Simulation summary

formula, symmetry, system, functional, remark, ⁹¹Zr dipolar hyperfine term T (A∥ = a_iso + 2T) [MHz]
HfZrO4, Pc, "Al on Hf's site next to interstitial H, polar orthorhombic phase, Hf and Zr in alternate (001) planes, charge -1, spin 1/2, about C1 symmetry, nucleus: Zr with 7 O at 2.04 to 2.31 Å, 3.55 Å from the atom with the most spin", PBEsol on HSE06 geometries, "hardly checked against measurements for such a metal; this charge is never the stable one; the orbital term is left out, and may be large; the isotropic part lacks core polarization", 0.57
ZrSiO4, I41/amd, "Y on Zr's site next to a vacancy of O, charge 0, spin 1/2, about Cs symmetry, nucleus: Zr with 8 O at 2.11 to 2.28 Å, 3.66 Å from the atom with the most spin", DD-PBE0 on HSE06 geometries, this charge is never the stable one; the isotropic part lacks core polarization, -2.28
baddeleyite (zirconium oxide), -, "complex of F incorporated on the O sublattice and Nb incorporated on the Zr sublattice, charge +1, spin 1/2, on the O site with 3 Zr at a mean 2.09 Å, about C1 symmetry, nucleus: Zr with 7 O at 2.05 to 2.31 Å, 3.5 Å from the atom with the most spin", HSE06, hardly checked against measurements for such a metal; the isotropic part lacks core polarization, -0.39